{"formula": "4H-SiC", "sg": "P63mc", "case": "Sc on Si's site next to Si on C's site, 4H polytype, charge 0, spin 1/2, on the quasi-cubic site of C and the quasi-cubic site of Si, about C3v symmetry, nucleus: Si with 4 C at 1.88 to 1.96 Å, 6.77 Å from the atom with the most spin", "xc": "PBEsol on HSE06 geometries", "remark": "the isotropic part lacks core polarization", "²⁹Si Fermi contact term [MHz]": -11.6, "anisotropic part b of the silicon-29 hyperfine interaction (where A∥ = a + 2b) [MHz]": -1.42}